## triclinic CaBi6O4(PO4)4(001) surface (P-1), against: InP
r²SCAN results
remark: about 1.2 eV more on a face of like energy
IE (semilocal DFT): 6.04 eV
electron affinity at the semilocal level: 1.88 eV

## CaV2O6 (I4/mmm), (001) surface
r²SCAN+rVV10 results
IE (semilocal DFT): 8.19 eV
electron affinity at the semilocal level: 7.32 eV

## Mg3ZnO3(OH)F (P-3m1), (0001) surface
r²SCAN+rVV10 results
IE (semilocal DFT): 8.95 eV
electron affinity at the semilocal level: 7.85 eV

## BaSiBO4F (Cc), (010) surface
r²SCAN results
remark: a learned potential puts a cut that couldn't be used 0.10 J/m² lower
IE (semilocal DFT): 7.40 eV
electron affinity at the semilocal level: 0.82 eV

## monoclinic CaAlSiN3(010) surface (Cc)
r²SCAN results
IE (semilocal DFT): 4.99 eV
electron affinity at the semilocal level: 1.17 eV

## triclinic CuIn2Al2F15(11-2) surface (P-1)
r²SCAN+rVV10 results
IE (semilocal DFT): 10.47 eV
electron affinity at the semilocal level: 8.66 eV

## trigonal Li2(NH3)2Te(0001) surface (P-3m1)
r²SCAN+rVV10 results
remark: the crystal distorts in a learned potential
IE (semilocal DFT): 2.74 eV
electron affinity at the semilocal level: 1.50 eV

## W3Mo2O15 (P21/m), (001) surface
r²SCAN+rVV10 results
IE (semilocal DFT): 8.79 eV
electron affinity at the semilocal level: 7.08 eV

## monoclinic V2F9(001) surface (P21/c)
r²SCAN+rVV10 results
IE (semilocal DFT): 8.62 eV
electron affinity at the semilocal level: 7.10 eV

## K12SiTe3F10 (R-3m), (11-20) surface
r²SCAN results
remark: the crystal distorts in a learned potential
IE (semilocal DFT): 2.51 eV
electron affinity at the semilocal level: -0.56 eV

## Sr3Zr2O7 (I4/mmm), (001) surface
r²SCAN results
IE (semilocal DFT): 4.52 eV
electron affinity at the semilocal level: 0.73 eV

## trigonal NiReSbO7(0001) surface (P-3)
r²SCAN+U+rVV10 results
IE (semilocal DFT): 9.27 eV
electron affinity at the semilocal level: 5.80 eV

## orthorhombic HgGa2S3Br2(010) surface (Amm2)
r²SCAN+rVV10 results
IE (semilocal DFT): 6.99 eV
electron affinity at the semilocal level: 5.21 eV

## Li2CaOS (P63/mmc), (0001) surface
r²SCAN+rVV10 results
remark: from the mean of two faces 0.7 eV apart; about 0.6 eV more on a face of like energy
IE (semilocal DFT): 4.50 eV
electron affinity at the semilocal level: 0.20 eV

## hexagonal RbNa2Sc2InO6(0001) surface (P63/mmc)
r²SCAN results
IE (semilocal DFT): 1.18 eV
electron affinity at the semilocal level: -2.13 eV

## rhombohedral Ni6Mo2Sb2O17(0001) surface (R32)
r²SCAN+U+rVV10 results
IE (semilocal DFT): 8.70 eV
electron affinity at the semilocal level: 6.59 eV

## monoclinic LiCd5InS7(001) surface (Pm), against: water
r²SCAN+rVV10 results
remark: from the mean of two unlike faces
IE (semilocal DFT): 6.86 eV
electron affinity at the semilocal level: 5.25 eV

## tetragonal Ba4Cu2MgScO5Te2F(001) surface (P4/nmm)
r²SCAN+rVV10 results
IE (semilocal DFT): 1.35 eV
electron affinity at the semilocal level: -0.07 eV

## rhombohedral Na3(CO3)F(0001) surface (R-3c)
r²SCAN+rVV10 results
remark: about 1.5 eV less on a face of like energy
IE (semilocal DFT): 5.66 eV
electron affinity at the semilocal level: 0.43 eV

## orthorhombic ZnVO3F(100) surface (Pca21)
r²SCAN+rVV10 results
IE (semilocal DFT): 8.51 eV
electron affinity at the semilocal level: 6.01 eV

## orthorhombic Ga3AlO6(010) surface (Pna21)
r²SCAN+rVV10 results
remark: about 0.5 eV less on a face of like energy
IE (semilocal DFT): 8.19 eV
electron affinity at the semilocal level: 4.56 eV

## trigonal MgAs2O6(10-12) surface (P-31m)
r²SCAN+rVV10 results
IE (semilocal DFT): 8.39 eV
electron affinity at the semilocal level: 4.32 eV

## InGaO2(OH)2 (P21/m), (100) surface
r²SCAN+rVV10 results
IE (semilocal DFT): 7.70 eV
electron affinity at the semilocal level: 4.35 eV

## tetragonal NaYS4(001) surface (P4/nbm), against: TiO2
r²SCAN+rVV10 results
IE (semilocal DFT): 2.18 eV
electron affinity at the semilocal level: 0.93 eV